{"compound": "Zr2Ir3Ni3", "space_group": "Pmmm, orthorhombic", "method": "MACE-MPA-0 (machine-learned potential)", "formation energy [eV per atom]": -0.58}
{"compound": "NbMoNi6", "space_group": "P-6m2, hexagonal", "system": "(1+1) SL", "method": "DFT-LDA", "remark": "doubtful: it includes the strain energy of another functional's geometry", "formation energy [eV per atom]": -0.21}
{"compound": "MoWB", "space_group": "P4/mbm, tetragonal", "system": "(1+1) SL", "method": "rMGGAC", "density of states within about 0.4 eV of the Fermi level [states/eV per atom]": 0.537}
{"compound": "SiP (silicon phosphide)", "system": "nanosheet, bilayer, parallel stacking, P over Si", "method": "PET-OMat-S+D3(BJ) (machine-learned potential)", "binding energy of the two layers [J/m²]": 0.390}
{"compound": "Cd4CoCu3", "space_group": "P4/mmm, tetragonal", "method": "HSE", "remark": "doubtful: it includes the strain energy of another functional's geometry", "formation energy [eV per atom]": 0.01}
{"compound": "ScNiAl2", "space_group": "Cmcm, orthorhombic", "method": "r²SCAN", "formation energy [eV per atom]": -0.70}
{"compound": "Ta6RhSb", "space_group": "P-4m2", "system": "2 + 2 superlattice", "method": "MACE-MPA-0 (machine-learned potential)", "shear modulus (Hill average) [GPa]": 76.63, "Young's modulus (Hill average) [GPa]": 208.9, "Poisson's ratio (Hill average)": 0.363, "longitudinal speed of sound in a polycrystal [km/s]": 4.816, "transverse speed of sound in a polycrystal [km/s]": 2.234, "elastic Debye temperature [K]": 287.4}
{"compound": "ZrNbVMn", "space_group": "P4/mmm, tetragonal", "system": "(1+1) SL", "method": "r²SCAN", "formation energy [eV per atom]": 0.14}
{"compound": "TiNiGeSi", "space_group": "Pm, monoclinic", "method": "r²SCAN", "density of states within about 0.4 eV of the Fermi level [states/eV per atom]": 0.521}
{"compound": "CaSn2Se3", "space_group": "P-3m1, trigonal", "method": "RPA@r2SCAN", "formation energy [eV per atom]": -1.00}
{"compound": "Y2Pt2NiPdIn2", "space_group": "P3m1, trigonal", "system": "(1+1) SL", "method": "DFT-LDA", "density of states within about 0.4 eV of the Fermi level [states/eV per atom]": 0.569}
{"compound": "Mo3W3Si2", "space_group": "R-3, rhombohedral", "system": "(2+2) SL", "method": "r²SCAN", "formation energy [eV per atom]": -0.20}